Simulation summary

MgZn2S3 (space group Imm2), Mg vacancy, in the growth that favours it most; r²SCAN with HSE06 band edges; ΔH$_{f}$ (E$_{F}$ = E$_{VBM}$ + E$_{g}$/2): 1.46 eV
monoclinic magnesium tantalum nitride (Mg$_{2}$TaN$_{3}$) (space group C2/m, no. 12), $\mathrm{V_{Mg}}$ defect, site 2d at 0 0.5 0.5, in the growth that favours it most; r²SCAN with HSE06 band edges; ΔH$_{f}$ (E$_{F}$ = E$_{VBM}$ + E$_{g}$/2): 2.96 eV
KNa2BO3 (space group Pmmn), Si on B's site; r²SCAN with HSE06 band edges; E$_{ZPL}$ (hole capture, initial charge 0): 2.34 eV; relaxation energy for hole capture in charge state 0: 1.78 eV; average phonon energy for hole capture in charge state 0: 56 meV; lower-bound Huang-Rhys factor for capture of a hole by the defect with charge 0: 31.7; classical barrier ΔE$_{b}$ for non-radiative hole capture in the 0 charge state: 0.05 eV
α-Li$_{3}$BO$_{3}$, $\mathrm{Ce_{Li}}$ defect, site 4e at 0.01 0.23 0.48; HSE; triple donor level (+2/+3) above E$_{v}$: 0.65 eV; triple donor level (+2/+3) below E$_{c}$: 6.62 eV; double donor level (+1/+2) above E$_{v}$: 4.86 eV; double donor level (+1/+2) below E$_{c}$: 2.41 eV; donor level (0/+1) above E$_{v}$: 5.02 eV; donor level (0/+1) below E$_{c}$: 2.25 eV
monoclinic Na$_{2}$BeGeO$_{4}$ (space group P2$_{1}$/c, no. 14), (001) face, O-terminated, with Be beneath; r²SCAN; surface relaxation Δz of the outer O atoms (relative to the slab center, outward positive): -0.02 angstrom
tetragonal CaTiO3 (space group I4/mcm), (101) surface, ending in half a plane of CaO over O, from the bulk band edges; r²SCAN; IP: 6.8 eV
α-Bi$_{2}$O$_{2}$(SeO$_{3}$), $\mathrm{Zr_{Bi}}$ defect, site 8d at 0.11 0.09 0.47; HSE (remark: further charges may be stable); donor level (0/+1) above E$_{v}$: 3.05 eV; donor level (0/+1) below E$_{c}$: 1.01 eV
tetragonal Mg-Fe-Ir-Ga compound MgFeIr$_{4}$Ga$_{2}$ (space group P4/mmm, no. 123), (100) face, MgIr$_{2}$Ga-terminated, with FeIr$_{2}$Ga beneath; r²SCAN; E$_{vac}$ − E$_{F}$: 4.6 eV
NiAs-type NbS (space group P63/mmc), (10-11) surface, ending in half a plane of Nb over S; r²SCAN; E$_{vac}$ − E$_{F}$: 3.6 eV
orthorhombic SrCuScSe$_{2}$S (space group Cmcm, no. 63), $\mathrm{N_{Se}}$ defect, in the growth that favours it most; r²SCAN with HSE06 band edges (remark: further charges may be stable); ΔH$_{f}$ (E$_{F}$ = E$_{VBM}$ + E$_{g}$/2): 2.37 eV
tetragonal MgHgSi$_{2}$P$_{4}$ (space group I$\bar{4}$, no. 82), $\mathrm{C_{P}}$ defect, in the growth that favours it most; r²SCAN with HSE06 band edges (remark: further charges may be stable); formation energy at the VBM for charge state +1: 2.36 eV; formation energy at the VBM for charge state -1: 3.33 eV
Sc5Ge3S (space group P63/mcm), (0001) surface, ending in Sc3Ge3 over Sc2S; r²SCAN; E$_{vac}$ − E$_{F}$: 4.0 eV
orthorhombic Sr-Pd-In compound SrPdIn$_{4}$ (space group Cmcm, no. 63), (010) face, terminated by half a plane of In, with In beneath; r²SCAN; surface relaxation Δz of the outer In atoms (relative to the slab center, outward positive): -0.23 angstrom
tetragonal barium hafnium titanium oxide (Ba$_{2}$HfTiO$_{6}$) (space group P4mm, no. 99), $\mathrm{Fe_{Hf}}$ defect; HSE; double donor level (+1/+2) above E$_{v}$: 0.27 eV; double donor level (+1/+2) below E$_{c}$: 3.78 eV; donor level (0/+1) above E$_{v}$: 0.46 eV; donor level (0/+1) below E$_{c}$: 3.59 eV; acceptor level (-1/0) above E$_{v}$: 0.53 eV; acceptor level (-1/0) below E$_{c}$: 3.52 eV
monoclinic La$_{4}$V$_{5}$Si$_{4}$O$_{22}$ (space group C2/m, no. 12), (010) face, terminated by half a plane of V$_{2}$O$_{12}$, with La$_{4}$V$_{3}$Si$_{4}$O$_{10}$ beneath; r²SCAN; surface relaxation Δz of the outer V atoms (relative to the slab center, outward positive): 0.21 angstrom
hexagonal rubidium selenide (Rb$_{2}$Se$_{2}$) (space group P$\bar{6}$2m, no. 189), $\mathrm{Br_{Se}}$ defect, site 4h at 1/3 2/3 0.2; r²SCAN+rVV10 with HSE06 band edges (remark: further charges may be stable); acceptor level (-1/0) above E$_{v}$: 1.07 eV; acceptor level (-1/0) below E$_{c}$: 0.81 eV
orthorhombic CaMoO$_{3}$, (010) face, O-terminated, with Mo beneath; r²SCAN; E$_{vac}$ − E$_{F}$: 3.4 eV
ZnAl2S4 (space group Fd-3m), interstitial H; HSE; transition level (-1/+1) above E$_{v}$: 2.34 eV; transition level (-1/+1) below E$_{c}$: 1.09 eV
wolframite-type InVO$_{4}$ (space group P2/c, no. 13), $\mathrm{O_{i}}$ defect; r²SCAN with HSE06 band edges; number of unpaired electrons in the +3 charge state: 1; number of unpaired electrons in the +2 charge state: 0.00; number of unpaired electrons in the +1 charge state: 1; number of unpaired electrons in the 0 charge state: 0.00; number of unpaired electrons in the -2 charge state: 0.00
monoclinic calcium bismuth oxide (CaBi$_{2}$O$_{4}$) (space group C2/c, no. 15), $\mathrm{Bi_{i}}$ defect; DD-RSH-CAM; triple donor level (+2/+3) above E$_{v}$: 2.84 eV; triple donor level (+2/+3) below E$_{c}$: 1.73 eV; transition level (-3/-1) above E$_{v}$: 3.90 eV; transition level (-3/-1) below E$_{c}$: 0.67 eV
C12H10Cl3N2Sb (space group P-1), (001) surface, ending in Cl over H2Cl, from the bulk band edges; HSE; IP: 6.6 eV
Heusler Au$_{2}$ZrIn (space group Fm$\bar{3}$m, no. 225), (100) face, terminated by 2 Au, with ZrIn beneath; r²SCAN; E$_{vac}$ − E$_{F}$: 4.8 eV
Ba(Ru$_{x}$Cr$_{1-x}$)$_{2}$As$_{2}$ (x = 0.75) (space group I4/mmm, no. 139), configurationally random alloy; r²SCAN; atomic volume: 22 A^3/atom
tetragonal SeO$_{2}$ (space group P4$_{2}$/mbc, no. 135), (110) face, terminated by half a plane of O, with half a plane of Se, half a plane of O, half a plane of Se, 2 O, half a plane of O and Se beneath; r²SCAN+rVV10; surface formation energy: 0.5 J/m2
monoclinic Zn$_{2}$Si$_{2}$As$_{3}$P (space group C2, no. 5), $\mathrm{Nb_{Si}}$ defect; HSE; donor level (0/+1) above E$_{v}$: 0.41 eV; donor level (0/+1) below E$_{c}$: 1.38 eV; acceptor level (-1/0) above E$_{v}$: 1.23 eV; acceptor level (-1/0) below E$_{c}$: 0.56 eV
antifluorite Mg2Ge (space group Fm-3m), Ge migration by the interstitial mechanism, path: the easiest; HSE06 on a learned potential's paths; migration barrier E$_{m}$: 1.43 eV
hexagonal Si$_{3}$N$_{4}$ (space group P6$_{3}$/m, no. 176), migration of the Al interstitial, β-phase, 3+ charge state; r²SCAN; E$_{m}$ along [0 0 1]: 0.24 eV
monoclinic Ru$_{2}$SeS$_{3}$ (space group P2$_{1}$, no. 4), (010) face, terminated by 2 S, with 2 Ru beneath, from the bulk band edges; HSE; E$_{vac}$ − E$_{CBM}$: 4.4 eV
Ca2PdO4 (space group Pbam), Ca on Pd's site; r²SCAN with HSE06 band edges (remark: further charges may be stable); free-to-bound emission linewidth at 300 K (electron capture in charge state -1): 0.40 eV
orthorhombic Nb$_{2}$PS$_{10}$ (space group P2$_{1}$2$_{1}$2, no. 18), $\mathrm{V_{S}}$ defect, site 4c at 0.17 0.11 0.6; r²SCAN+rVV10 with HSE06 band edges (remark: From another starting structure this defect rearranged the whole cell, so a lower form exists, its energies are upper limits, and its levels may be wrong); emission FWHM at 300 K for hole capture in charge state -1: 0.19 eV
La2Y2Sn2O (space group I4/mmm), (001) surface, ending in La over Sn; r²SCAN; surface formation energy: 0.7 J/m2
HfCoSi (space group Pnma), dilute B solute on Si's site; r²SCAN; E$_{sol}$ at the solubility limit: 0.93 eV; volume difference relative to the pure host: -7.3 Å³ per solute atom